First-principles data

monoclinic Al3As2Ga2N3 (C2, No. 5); DFT-PBEsol; mixing energy relative to Ga5N3As2 and Al5N3As2 in the C2 structure 38.12 meV per atom
triclinic Al4As2GaN3 (P1, No. 1); DFT-r2SCAN; mixing energy relative to Ga5N3As2 and Al5N3As2 in the C2 structure 17.18 meV per atom